Computed values

| formula | system | theory | remark | ΔE_abs of S vs. gas-phase H2S − H2 (negative = exothermic) [eV] | energy referenced to sulfur adsorbed on the surface [eV] |
|---|---|---|---|---|---|
| atomic sulfur occupying a subsurface interstice of aluminum/rhodium-terminated RhAl(110) | areal sulfur concentration 1.3 nm⁻², lowest-energy configuration with the atom 2.15–4.3 Å below the surface | BEEF-vdW on rescaled rev-vdW-DF2 geometries | the same calculation in rev-vdW-DF2 missed its lab check on pure metals; metastable, as a structure with a displaced host atom lies lower | 4.76 | 6.14 |